Simulation summary

a-InGaZnO$_{4}$ model prepared by cooling at 270 K/ps, hydroxyl's O at interstitial H (charge +1); LAK with a full core hole on r2SCAN geometries (remark: such values missed their lab check; a learned potential made the glass; some sites include a lasting rearrangement of the glass); defect-induced shift of the O K-edge XANES centroid for the same atom (mean of 36 sites) 0.91 eV; change in centroid energy of an atom's O K-edge absorption on introducing the defect, lowest of 36 sites 0.34 eV; highest value over 36 sites of the oxygen K-edge X-ray absorption centroid shift, referenced to the same atom without the defect 1.57 eV; 1σ scatter of the O K-edge XAS center-of-gravity shift over 36 sites 0.28 eV; ⟨ΔE$_{centroid}$⟩ (O K-edge XAS, same atom with defect minus without, mean over the 7 sites bonded to 2 In and 1 Zn) 0.87 eV; ⟨ΔE$_{centroid}$⟩ (O K-edge XAS, same atom with defect minus without, mean over the 4 sites bonded to 1 In and 1 Ga) 1.11 eV